[SevenNet-0 (machine-learned potential)] orthorhombic AuCuK2O4 (Amm2, No. 38): ΔE_f = -0.94 eV atom⁻¹
[MACE-MPA-0 (machine-learned potential)] monoclinic CoNi4Si10 (C2/m, No. 12): lowest Γ-point phonon frequency excluding acoustic modes (imaginary reported as negative) = 96.76 cm-1
[rev-vdW-DF2] rhombohedral AlCl6Cr (R3, No. 146): atomic volume = 22.0 Å³/atom
[PBEsol] 27R-carborundum (R3m, No. 160), -0.5% (0001) biaxial strain: lattice strain Δd/d_0 of the (0001) planes = 0.106 %
[r2SCAN] CoPt3Ni2 (P2/m): near-Fermi-level density of states (DOS, window half-width ≈ 0.4 eV) = 0.951 states/eV per atom, electron spin polarization in an energy window around E_F = -59.08 %, maximum atom-resolved spin moment = 2.134 Bohr magnetons
[PBE] tetragonal ordered Mn3Sn0.5Ge0.5C (P4/mmm, No. 123): lattice constant a = 3.839 angstrom, unit-cell parameter c = 7.684 angstrom, crystal density = 7.990 g/cm³, nearest-neighbor distance averaged over all atoms = 2.073 angstrom
[PBEsol+D3] 2H-stannic sulfide (P-3m1, No. 164), ε_[1-100] = +1%, uniaxial: atomic volume = 21.9 Å³/atom
[PBEsol] tetragonal O8Si3Zr (P-4m2, No. 115), +3% (001) biaxial strain: lattice strain Δd/d_0 of the (001) planes = -4.234 %
[PBEsol] cubic N2NiO6 (Pa-3, No. 205): net magnetic moment μ = 0.22 μB/atom
[GFN1-xTB (tight binding)] GaN (gallium mononitride), [1-100] axis strained by +2%, remaining dimensions unchanged: strain energy = 2.782 meV/atom, uniaxial stress σ (positive in tension) = 3.367 GPa
[LDA] orthorhombic AsGaPTl (Pmm2, No. 25), ε_[001] = +1%, uniaxial: strain energy = 0.469 meV/atom, uniaxial stress σ (positive in tension) = 0.632 GPa
[GFN1-xTB (tight binding)] orthorhombic ordered Hf0.25Ti0.75O2 (C222, No. 21), +3% (010) biaxial strain: calculated E_g = 1.60 eV
[PBEsol] orthorhombic ordered Co2Hf0.5Zr0.5Si2 (Cmmm, No. 65), +3% biaxial strain in (001), no Poisson relaxation: calculated E_g = 0.00 eV
[LDA] YScAl2O6 (R3): calculated E_g^dir = 4.369 eV
[PBEsol] CrMnSb2 (Pnnm): calculated E_g = 0.00 eV
[PBEsol] monoclinic GeN2OSi (P21, No. 4): average electron effective mass = 0.50 m₀
[CHGNet 0.3.0+D3(BJ) (machine-learned potential)] monoclinic ordered Na0.5Li0.5AgIn2S4 (C2, No. 5), +1.5% (001) biaxial strain: atomic volume = 24.1 Å³/atom
[PBEsol] orthorhombic ordered Hf0.375Ti0.625Si (Pmm2, No. 25), at a pressure of 20 GPa: atomic volume = 13.6 Å³/atom
[r2SCAN] In3GaAl2N6 (P3m1): calculated E_g = 0.58 eV
[PET-MAD-S 1.6 (machine-learned potential)] rhombohedral ordered In2S1.5Se1.5 (R32, No. 155), -3.6% (10-10) biaxial strain: atomic volume = 23.2 Å³/atom
[PBE] LiNbO3-type magnesium metasilicate, -1.2% (0001) biaxial strain: lattice constant a = 4.819 angstrom, unit-cell parameter c = 12.65 angstrom, crystal density = 3.931 g/cm³, nearest-neighbor distance averaged over all atoms = 1.808 angstrom, shortest O nearest-neighbour distance = 1.762 angstrom, longest O bond length in the first coordination shell = 2.120 angstrom [observed: unstrained MgSiO3 (phase not stated): density = 3.19 g/cm³ (monoclinic)]
[r2SCAN] orthorhombic ordered CdS0.5Se0.25Te0.25 (Pmmm, No. 47): ΔE_f = -0.56 eV atom⁻¹
[PBEsol] CsAgO (I4/mmm), at 4 GPa: volume change = -12.25 %
[PBEsol] cubic Br6K2ScTl (Fm-3m, No. 225): atomic volume = 36.9 Å³/atom